gas-phase ion-pair process e⁻ + MgCl(OH) → MgCl⁺ + OH⁻ + e⁻ | PBE0-D3(BJ)//ωB97X-D3(BJ) (remark: not checked against measurements) | thermochemical threshold at 0 K: 10.62 eV
gas-phase ion-pair formation e⁻ + SiBr(OMe)3 → SiBr(OMe)2⁻ + OCH3⁺ (rearranged) + e⁻ | r²SCAN-D4//ωB97X-D3(BJ) (remark: not checked against measurements) | thermochemical threshold at 0 K: 10.29 eV
reaction TiF3(NH3)(g) + e⁻ → TiF2(NH3)⁺(g) + F⁻(g) + e⁻ | CCSD(T)//ωB97X-D3(BJ) (remark: not checked against measurements) | thermochemical threshold at 0 K: 9.34 eV
gas-phase dissociative electron attachment e⁻ + MoMeCl3 → MoMeCl2⁻ + Cl | B2GP-PLYP-D3(BJ)//ωB97X-D3(BJ) (remark: not checked against measurements) | thermochemical threshold at 0 K: 1.79 eV
gas-phase ion-pair formation e⁻ + Se(SiMe3)F → Se(SiMe3)⁺ + F⁻ + e⁻ | B2GP-PLYP-D3(BJ)//ωB97X-D3(BJ) (remark: not checked against measurements) | thermochemical threshold at 0 K: 8.29 eV
the gas-phase ion-pair formation e⁻ + GaMe2(NMe3) → GaMe2⁻ + NMe3⁺ + e⁻ | B2GP-PLYP-D3(BJ)//ωB97X-D3(BJ) (remark: not checked against measurements) | thermochemical threshold at 0 K: 7.57 eV
the gas-phase dissociative electron attachment e⁻ + NEt3 → CH3CH2N(CH2)CH2CH3 + CH3⁻, parent molecule: triethylamine | PBE0-D3(BJ)//ωB97X-D3(BJ) (remark: not checked against measurements) | thermochemical threshold at 0 K: 3.32 eV
electron-impact ion-pair formation of Mo⁺ and I⁻ from gas-phase MoI | CCSD(T)//ωB97X-D3(BJ) (remark: not checked against measurements) | thermochemical threshold at 0 K: 6.67 eV
reaction TaI4(g) + e⁻ → TaI3⁺(g) + I⁻(g) + e⁻ | B2GP-PLYP-D3(BJ)//ωB97X-D3(BJ) (remark: not checked against measurements) | thermochemical threshold at 0 K: 7.28 eV
LaO(g) + e⁻ → La(g) + O⁻(g) | PBE0-D3(BJ)//ωB97X-D3(BJ) (remark: not checked against measurements; includes a large, rough spin-orbit shift; an atom's spin-orbit lowering may be too small) | thermochemical threshold at 0 K: 6.31 eV
gas-phase dissociative electron attachment e⁻ + Te(OH)(OMe) → Te(OMe)⁻ + OH | ωB97M-V//ωB97X-D3(BJ) (remark: not checked against measurements) | thermochemical threshold at 0 K: 0.96 eV
gas-phase dissociative electron attachment e⁻ + Ru(allyl)Br(CO)3 → Ru(allyl)(CO)3 + Br⁻ | B2GP-PLYP-D3(BJ)//ωB97X-D3(BJ) (remark: not checked against measurements) | thermochemical threshold at 0 K: -0.21 eV
gas-phase ion-pair production with cation rearrangement (e⁻ + Si(O)H2 → Si(O)H⁺ + H⁻ + e⁻) | r²SCAN-D4//ωB97X-D3(BJ) (remark: not checked against measurements) | thermochemical threshold at 0 K: 9.28 eV
gas-phase dissociative ionization e⁻ + SiF3(NMe2) → SiF3 + NMe2⁺ + 2 e⁻ | CCSD(T)//ωB97X-D3(BJ) (remark: not checked against measurements; a ground state's spin is unsure; the ion is taken intact, though it has a lower isomer) | thermochemical threshold at 0 K: 13.54 eV
the gas-phase dissociative ionization e⁻ + CCl3Br → CCl2Br + Cl⁺ + 2 e⁻ | PBE0-D3(BJ)//ωB97X-D3(BJ) | thermochemical threshold at 0 K: 15.75 eV
electron-attachment-induced cleavage of vapor-phase WClBr into neutral WBr and the atomic chlorine anion | PBE0-D3(BJ)//ωB97X-D3(BJ) (remark: not checked against measurements; a ground state's spin is unsure) | thermochemical threshold at 0 K: 0.97 eV
gas-phase ion-pair process e⁻ + B(CF3)Cl2 → BCl2⁺ + CF3⁻ + e⁻ | B2GP-PLYP-D3(BJ)//ωB97X-D3(BJ) (remark: not checked against measurements) | thermochemical threshold at 0 K: 9.85 eV
gas-phase dissociative ionization e⁻ + ReO3Me → ReO2Me⁺ + O + 2 e⁻ | CCSD(T)//ωB97X-D3(BJ) (remark: not checked against measurements) | thermochemical threshold at 0 K: 15.49 eV
the gas-phase dissociative electron attachment e⁻ + MoO(Me-amd) → MoO⁻ + Me-amd, Me-amd: N,N'-dimethylacetamidinato | r²SCAN-D4//ωB97X-D3(BJ) (remark: not checked against measurements; a ground state's spin is unsure) | thermochemical threshold at 0 K: 3.50 eV
dissociative (e,2e) reaction of gas-phase CHFI2 leading to neutral CHFI and the I⁺ ion | B2GP-PLYP-D3(BJ)//ωB97X-D3(BJ) (remark: this method's mean absolute error is over its lab check's limit) | thermochemical threshold at 0 K: 12.32 eV
gas-phase dissociative ionization e⁻ + GeMeF2 → GeMeF⁺ + F + 2 e⁻ | ωB97M-V//ωB97X-D3(BJ) (remark: not checked against measurements) | thermochemical threshold at 0 K: 12.82 eV
gas-phase dissociative ionization e⁻ + SiCl2(thf) → SiCl(thf) + Cl⁺ + 2 e⁻, thf: tetrahydrofuran | ωB97M-V//ωB97X-D3(BJ) (remark: not checked against measurements) | thermochemical threshold at 0 K: 17.54 eV
gas-phase dissociative ionization e⁻ + SiH2(NsBu2) → SiH2⁺ + NsBu2 + 2 e⁻ | B2GP-PLYP-D3(BJ)//ωB97X-D3(BJ) (remark: not checked against measurements) | thermochemical threshold at 0 K: 11.86 eV
the gas-phase dissociative ionization e⁻ + AlH2(NEtMe2) → AlH2 + NEtMe2⁺ + 2 e⁻ | B2GP-PLYP-D3(BJ)//ωB97X-D3(BJ) (remark: not checked against measurements) | thermochemical threshold at 0 K: 8.74 eV
gas-phase dissociative electron attachment e⁻ + ZrCl3(OiPr) → ZrCl3⁻ + OiPr | B2GP-PLYP-D3(BJ)//ωB97X-D3(BJ) (remark: not checked against measurements; a ground state's spin is unsure; spin-contaminated) | thermochemical threshold at 0 K: 3.96 eV
electron-attachment-induced cleavage of vapor-phase Si(O)H(OH) into neutral SiH(OH) and the atomic oxygen anion | CCSD(T)//ωB97X-D3(BJ) (remark: not checked against measurements) | thermochemical threshold at 0 K: 4.88 eV
gas-phase dissociative ionization e⁻ + BCl2(StBu) → BCl(StBu) + Cl⁺ + 2 e⁻ | ωB97M-V//ωB97X-D3(BJ) (remark: not checked against measurements) | thermochemical threshold at 0 K: 18.00 eV
gas-phase dissociative ionization e⁻ + Ru(allyl)2(cod) → Ru(allyl)(cod)⁺ + allyl + 2 e⁻, cod: 1,5-cyclooctadiene | B2GP-PLYP-D3(BJ)//ωB97X-D3(BJ) (remark: not checked against measurements) | thermochemical threshold at 0 K: 8.98 eV
the gas-phase dissociative electron attachment e⁻ + ZrCp2Me → ZrCpMe + Cp⁻ | ωB97M-V//ωB97X-D3(BJ) (remark: not checked against measurements) | thermochemical threshold at 0 K: 2.99 eV
gas-phase dissociative electron attachment e⁻ + GaMe2Ph → GaMePh⁻ + CH3 | ωB97M-V//ωB97X-D3(BJ) (remark: not checked against measurements) | thermochemical threshold at 0 K: 2.01 eV
gas-phase DEA reaction GeF3(OH) + e⁻ → GeF2(OH)⁻ + F | B2GP-PLYP-D3(BJ)//ωB97X-D3(BJ) (remark: not checked against measurements) | thermochemical threshold at 0 K: 2.05 eV
gas-phase dissociative electron attachment e⁻ + GaMe2(nPr) → GaMe(nPr) + CH3⁻ | r²SCAN-D4//ωB97X-D3(BJ) (remark: not checked against measurements) | thermochemical threshold at 0 K: 3.11 eV